First-principles data

PBEsol on rescaled r²SCAN geometries gives a free-standing 1.28 nm diameter [110] nanowire of Al3Hf (space group I4/mmm) (D022 structure, 42 atoms per repeat, as Al31Hf11) (remark: not checked against measurements) a per-atom excess energy E_exc vs. bulk (0 K, extra atoms vs. Hf metal) of 0.645 eV atom⁻¹ and a nominal-area surface energy γ (0 K, excess atoms at the chemical potential of bulk Hf metal) of 1.95 J m⁻².
DFT-HSE06 predicts that S_O-Zr_Si in alpha-quartz silica (space group P3221) (net spin moment: 1 μB for charge +3, 0 μB for charge +2, metastable defect configuration for charge +2) (remark: it has rearranged away from the named sites; an unsure charge correction; one vibration describes it poorly; such values missed their lab check) has an electron–phonon coupling strength (Huang–Rhys factor) in charge state +3, from the geometry of charge state +2 of 69, an effective vibrational quantum ħΩ at charge +3 along the generalized coordinate Q between charge states +3 and +2 of 23 meV, an electron–phonon coupling strength (Huang–Rhys factor) in charge state +2, from the geometry of charge state +3 of 48, an effective vibrational quantum ħΩ at charge +2 along the generalized coordinate Q between charge states +3 and +2 of 25 meV and an emission FWHM at 0 K for electron capture in charge state +3 of 0.50 eV.
DFT-r2SCAN gives InAlP2 in the P-4m2 structure with 6.25% substitution of In by Cd (6.8×10²⁰ cm⁻³) (chemically ordered alloy, periodic neutral impurities, r2SCAN lattice of the undoped host) (remark: not checked against measurements) a SOC-induced change in E_VBM − EF (undoped host, rigid-band approximation, same hole concentration) of 0.025 eV.
DD-PBE0 on HSE06 geometries gives S on Si's site next to interstitial N in diamond cubic Si (space group Fd-3m) (charge 0, spin 1/2, about Cs symmetry, nucleus: Si with 1 N at 1.77 Å and 3 Si at 2.24 to 2.34 Å, 4.38 Å from the atom with the most spin) (remark: the cell is far too small for this state; the isotropic part lacks core polarization) an isotropic hyperfine constant a(²⁹Si) of -45.1 MHz and a silicon-29 dipolar hyperfine coupling constant (A∥ − A_iso)/2 of -1.00 MHz.
r²SCAN ΔSCF predicts that an In atom (with a share of the trapped electrons; neighbours O at 2.12, 2.17 and 2.33 Å; nearest metal Zn at 2.62 Å; 2.9 Å from the defect) at interstitial H (charge -1; as a hydroxyl; nearest metals Zn at 2.5 Å, Ga at 2.7 Å, In at 2.7 Å, Zn at 2.7 Å and In at 2.9 Å) in amorphous In-Ga-Zn oxide (In:Ga:Zn = 3:1:1) (remark: not checked against measurements; a learned potential made the glass; it may ionize in a larger cell; metals trap two of the electrons, and in HSE06 such forms are almost never as stable as charge +1; without the cell's charged background, about 0.2 eV higher per unit of positive charge) has a ΔEB(In 3d) with respect to the pristine-film In average of -0.58 eV.
DFT-HSE06 predicts that vacant O site in amorphous In–Ga oxide (In:Ga = 1:2) (average of 4 O sites with 3 nearest-neighbor Ga) (remark: a learned potential made the glass; not checked against measurements) has a minimum single-hop barrier for vacancy migration, q = +2 of 0.67 eV.
BEEF-vdW on rev-vdW-DF2 geometries gives an ordered monolayer of the silanetriol C7H10O3Si (O-H* + R-Si(OH)3 → O-Si(OH)2R* + H2O, R = benzyl) on 4H-SiC(0001), with one OH on each top Si atom (remark: not checked against measurements; on the hexagonally stacked one of this polytype's two terraces; the silanes aren't cross-linked; a small difference, which magnifies errors) a reaction energy per additional molecule as coverage goes from 3.49 to 4.07 nm⁻² (negative if favourable) of 0.7 eV and a reaction energy per additional molecule as coverage goes from 4.07 to 4.88 nm⁻² (negative if favourable) of 5.8 eV.
HSE06-D3(BJ)//r²SCAN+rVV10 gives the reaction O-H* + Ta(NtBu)(NEt2)3 → O-Ta(NtBu)(NEt2)2* + HNEt2 (first ligand exchange) on monoclinic ZrO2(001) ALD starting surface with 7.5 bridging hydroxyls (OH) per nm² (1.07 nm² surface cell) (remark: r2SCAN+rVV10 missed its lab check on barriers; a lower path may exist; crowded by its periodic images) a transition-state energy relative to the adsorbed state of 0.43 eV, a transition-state energy relative to the separated reactants of -1.44 eV and an Ea,rev (from adsorbed products) of 0.62 eV.
DFT-r2SCAN predicts that Si replacing Cu at the Σ5 [001](210) symmetrical tilt boundary of fcc Cu (one Si atom per 0.14 nm² of GB area, tension normal to the GB at 0 K, lateral lattice parameters fixed, 30-site bicrystal, minimum width 3.6 Å, GB spacing 12 Å, strain relative to the length of the clean bicrystal) has a maximally elongated Cu–Cu bond length, 0% strain of 2.77 angstrom and a largest void radius at 0% strain (measured to the nearest nucleus) of 2.0 angstrom.
LAK on r²SCAN geometries predicts that an In atom (bonded to 5 O; 3.29 Å from the defect) at an O vacancy with one H 2.5 Å away (charge -1; as H on metal; the missing O was bonded to 2 In, 1 Ga and 1 Zn; the metals nearest to the vacant site are In at 1.8 Å, In at 1.9 Å, In at 2.7 Å, In at 3.3 Å and Ga at 3.6 Å) in a-InGaZnO (In:Ga:Zn = 5:1:3) (remark: such values missed their lab check, which had only other elements; a learned potential made the glass; it may ionize in a larger cell; metals trap two of the electrons, and in HSE06 such forms are almost never as stable as charge +1) has a nuclear quadrupole interaction constant C_Q(¹¹⁵In) of -207 MHz.
DFT-r2SCAN predicts that polar orthorhombic (Pca21) ZrO2 with Ti on 12.5% of the cation sites ((001) film at -2% biaxial strain, one quasi-random Zr28Ti4O64 cell, uniform polarization reversal through the tetragonal structure) (remark: not checked against measurements) has a polarization reversal barrier of 51.3 meV per formula unit, an E_reversed − E_initial (dopants fixed in place) of 3.2 meV per formula unit and a half the switched polarization along c of 59.2 μC/cm2.
rev-vdW-DF2 on r²SCAN+rVV10 geometries gives one F atom on free-standing graphene with a six-atom hole (one ring) (remark: barely checked against measurements) an E(host) + E(free atom) − E(host + atom) at the lowest-energy site of 5.60 eV, a deepest-site energy with respect to half a F2 molecule of -4.43 eV and a deepest-site energy with respect to the adsorbed atom on the undefected layer of -3.71 eV.
rev-vdW-DF2 predicts that the loss of one O atom from adsorbed OCHCH2CO to the Ir(100) surface, leaving CHCH2CO* and O* has a C-O bond length in the transition state (breaking bond) of 2.06 angstrom, a magnitude of the TS imaginary frequency with the slab atoms held fixed of 358 cm^-1, a net adsorbate charge at the transition state from Bader analysis of -0.91 e and a ZPE difference between transition state and initial state of -0.05 eV.
optB88-vdW on rev-vdW-DF2 geometries gives an ordered monolayer of the amine C8H19N (R-NH2 → RNH2*, R = octyl) on bare WC(0001), ending in W (remark: not checked against measurements; a small difference, which magnifies errors) a reaction energy per additional molecule as coverage goes from 3.90 to 4.55 nm⁻² (negative if favourable) of -1.8 eV and a reaction energy per additional molecule as coverage goes from 4.55 to 5.47 nm⁻² (negative if favourable) of -1.3 eV.
binary-encounter-Bethe (BEB) theory on G0W0 levels//ωB97X-D3(BJ) gives gaseous Ru(allyl)2(CO)2 (name: bis(allyl)dicarbonylruthenium) (remark: not checked against measurements) a maximum of the total ionization cross section σ_ion(E) for electron collisions of 29.0 Å² and an electron ionization (EI) cross-section peak energy of 76 eV.
optB88-vdW//rev-vdW-DF2 predicts that the reaction Mo((CH3)3CN)2(N(CH3)2)* → Mo((CH3)3CN)(N(CH3)2)* + (CH3)3CN* on Si-terminated Mo5Si3(110) (remark: the same calculation in rev-vdW-DF2 missed its lab check) has a forward barrier Ea,fwd, referenced to the adsorbed reactant of 0.18 eV.
DFT-HSE06 gives Mg_Hf-Y_Hf in ferroelectric orthorhombic hafnium oxide (ground-state structure at each charge state q) (remark: the pair may not be bound; not checked against measurements) a ΔV_rel (q = -3, EF = EV) of 10.6 Å3, a defect relaxation volume in charge state -3 at EF = E_CBM of 6.4 Å3, a linear strain dependence of the formation energy under in-plane biaxial tension on (001), defect charge -3, Fermi level pinned at the valence band edge of -177 meV/% and a dE_f/dε (uniaxial stress ∥ [100], tensile ε > 0, q = -3, EF = E_VBM) of 4 meV/%.
LC-ωPBE-D3(BJ)/SMD//B3LYP-D4 predicts that the aqueous cleavage of the Si-N bond of Si(NH2)F2-N(SiH3)2 (a cluster model of silicon nitride) by HF with H3PO4 (3 further explicit waters, etchant at 1 mol/L, its parts already together, associative path) (remark: this method missed its lab check; another of the molecules may react from a side branch more easily; rough, as its top isn't a saddle; ωB97M-V's Si-N barriers are far below those from measured etch rates) has an overall free-energy barrier ΔG‡ (25 °C, largest climb from the reactants or any earlier minimum) of 29.0 kJ mol⁻¹ and a lg(k/s⁻¹) per bond from Eyring theory at 25 °C and c(preassociated etchant) = 1 mol/L of 7.7.
DFT (LDA) predicts that polar o-HfO2 with 6.25% of the cations replaced by Y and 1.56% of the O sites left vacant as compensation (uniform switching through the tetragonal structure, (001) film, ε_biax = -3%, one quasirandom Hf30Y2O63 cell) (remark: not checked against measurements) has a polarization reversal barrier of 56.8 meV per formula unit, an E_reversed − E_initial (dopants fixed in place) of 20.7 meV per formula unit and a half the switched polarization along c of 58.6 μC/cm2.
CCSD(T)//ωB97X-D3(BJ) gives the gas-phase silylation reaction WO2Cl2 + SiH2Cl2 → WO2(SiHCl2)Cl + HCl (remark: not checked against measurements) a ΔHr(T = 298 K) of 118.4 kJ mol⁻¹.
DFT-r2SCAN gives a Zn atom (bonded to 4 O; 2.64 Å from the defect) at interstitial H (charge -1; as a hydroxyl; nearest metals Zn at 2.4 Å, Ga at 2.4 Å, Zn at 2.5 Å, Zn at 2.6 Å and Ga at 2.6 Å) in a-InGaZnO (In:Ga:Zn = 1:3:6) (remark: such values missed their lab check; a learned potential made the glass; metals trap two of the electrons, and in HSE06 such forms are almost never as stable as charge +1; includes a lasting rearrangement of the glass; the sign means little, as η is near 1) a ⁶⁷Zn C_Q of -23.2 MHz and an EFG asymmetry parameter η of 0.98.
RPBE//rev-vdW-DF2 gives the reaction HI* + O* → OH* + I* on Al-terminated Ni2Al3(10-11) an activation energy relative to the separately adsorbed reactants of 0.20 eV.
r²SCAN with half a core hole gives an O atom (neighbours Zn at 1.91 Å (which has 4 O), Zn at 1.99 Å (4 O), Zn at 2.02 Å (5 O), Zn at 2.03 Å (4 O); 3.3 Å from the defect) at an O vacancy (charge 0; the missing O was bonded to 2 Ga and 1 Zn; nearest metals Ga at 1.3 Å, Ga at 1.5 Å, Zn at 2.6 Å, Zn at 3.1 Å and Zn at 3.1 Å) in amorphous Ga-Zn oxide (Ga:Zn = 1:5) (1 eV broadening, energy scale calibrated to ZnO's measured peak) (remark: not checked against measurements; a learned potential made the glass) an O K-edge absorption cross section at the 1st of 2 peaks of 1.33 Mb and a cross section at the 2nd of 2 maxima in the O K-edge NEXAFS of 0.53 Mb.
DFT (LDA) predicts that monoclinic (P21/c) Hf0.5Zr0.5O2 where La occupies 3.12% of the cation sites and F occupies 1.56% of the anion sites (stress-free, Zr16Hf15LaO63F SQS supercell, one configuration) (remark: not checked against measurements) has an intermediate-length cell edge in the pseudocubic setting of 5.177 angstrom.
RPBE ΔSCF on r²SCAN+rVV10 geometries predicts that a C atom (bonded to 2 H, C and Zn, and to Ta of the surface; one of 2 alike) of intact adsorbed ZnEt2 on structurally distorted (100)-oriented cubic TaN with a bare surface (adsorbed at a surface density of 0.65 × 10¹⁴ per cm²) (remark: its lab check passed, but had no case like this; the thin slab distorts; the surface is metastable, as it has a lower form; the slab is probably too thin, so it may be 0.4 eV off) has a C 1s core-level binding energy (CLBE, Fermi-level reference, aligned to one measured peak) of 284.73 eV.
BEEF-vdW on rev-vdW-DF2 geometries predicts that an ordered monolayer of the alkyne C8H6 (R-C≡CH → RCC* + ½ H2, R = phenyl) on bare TiN(100) (3.74 molecules per nm², 1 per cell) (remark: this kind of calculation missed its lab check; such changes were mostly too negative) has an overlayer-induced change in work function ΔW of 1.15 eV.
DFT-r2SCAN gives an O atom (bonded to 3 In; 2.62 Å from the defect) at an O vacancy with one H 4.3 Å away (charge -1; as H on metal; the missing O was bonded to 2 In and 1 Ga; the metals nearest to the vacant site are In at 1.8 Å, In at 2.0 Å, In at 2.2 Å, In at 2.3 Å and In at 3.8 Å) in amorphous indium gallium oxide with an atomic In:Ga ratio of 2:1 (remark: not checked against measurements; a learned potential made the glass; it may ionize in a larger cell; metals trap two of the electrons, and in HSE06 such forms are almost never as stable as charge +1; without the cell's charged background, about 0.2 eV higher per unit of positive charge; with the core hole its sign may differ) an initial-state O 1s core-level shift (CLS) from the mean O binding energy in the defect-free film of 0.17 eV and an O 1s binding energy shift in the initial-state approximation, relative to the same atom without the defect of 0.29 eV.
DFT-r2SCAN gives C_As-V_As in B3 aluminum arsenide (charge +2, Cs symmetry, atom: the defect's C, with 4 Al as neighbours) (remark: the structure may be metastable in r2SCAN) an on-site force constant along the stiffest axis (all other atoms fixed) of 18.0 eV/Å², an intermediate principal value of the onsite force-constant tensor Φii (all other atoms clamped) of 14.5 eV/Å² and a self-force constant along the softest principal axis with the rest of the lattice frozen of 12.2 eV/Å².
DFT-r2SCAN predicts that interstitial H near the interfaces of the Si(001)/SiO2/ZrO2 stack (0.7 Angstrom into the amorphous SiO2 layer from interface 2, the first SiO2–ZrO2 interface, bonded to 1 O at charge +1, to 1 Zr at charge -1) (remark: one site in one model; its depth differs with its charge; the same calculation in HSE06 missed its lab check) has a +1/-1 CTL with respect to the VBM of Si of 0.32 eV.
transition-state theory with Eckart tunneling on ωB97M-V//ωB97X-D3(BJ) gives the gas-phase reaction Mo(MeCp)(CO)(NO) + Si(NH2)(OSiH3)3 → MoH(NHSi(OSiH3)3)(MeCp)(CO)(NO) (second reactant: a molecular model of an amino group on oxide; surface modeled: silicon oxynitride) (remark: not checked against measurements; overstated, as the saddle lies below the reactants; the pair may be trapped as a complex) a log10(k∞/cm³ molecule⁻¹ s⁻¹) at 100 °C of -16.3, a log10(k∞/cm³ molecule⁻¹ s⁻¹) at 200 °C of -16.6, a log10(k∞/cm³ molecule⁻¹ s⁻¹) at 300 °C of -16.8 and a log10(k∞/cm³ molecule⁻¹ s⁻¹) at 400 °C of -16.9.
DFT-r2SCAN gives a Ga atom (bonded to 4 O; 2.31 Å from the defect) at interstitial H (charge -1; as H on metal; nearest metals In at 1.9 Å, In at 2.1 Å, Ga at 2.3 Å, Ga at 2.6 Å and In at 2.8 Å) in amorphous In-Ga-Zn oxide (In:Ga:Zn = 10:1:1) (remark: not checked against measurements; a learned potential made the glass; usually not the lowest form at this charge; without the cell's charged background, about 0.2 eV higher per unit of positive charge; with the core hole its sign may differ) an initial-state Ga 1s core-level shift (CLS) from the mean Ga binding energy in the defect-free film of -0.07 eV and a Ga 1s binding energy shift in the initial-state approximation, relative to the same atom without the defect of 0.01 eV.
r²SCAN+rVV10 predicts that polar orthorhombic (Pca2_1) Hf0.5Zr0.5O2, Al on 6.25% of cation sites, Ti on 3.12% of cation sites, compensating O vacancies on 1.56% of O sites (no applied stress, Zr15Hf14Al2TiO63 quasirandom supercell (one configuration), homogeneous reversal via polar-spacer layer interchange) has a V‡ per cation site of 33.18 Å3 and a calculated E_gap (at the transition state) of 3.53 eV.